* otherwise H-covered Si(001)-2×1, those unreacted Si-H bonds that were held in place (14 per cell) around the step Cl* + H* → HCl(g) (with one atom from each of two neighbouring top atoms that aren't dimerised (SiH-Cl and SiH-H); each site atom also has an outer H), 2.4 nm² cell: finite-field PBEsol (remark: not checked against measurements; the product may have lower forms; each bond is taken as a local mode) summed infrared intensity of their stretches (after the step, field normal to the surface) 188 km/mol